Simulation summary

[r2SCAN] ZrCs₂TeI₄ (No. 99): enthalpy of formation = -1.4 eV per atom
[rev-vdW-DF2] TaICl₆ (No. 5): enthalpy of formation = -1.2 eV per atom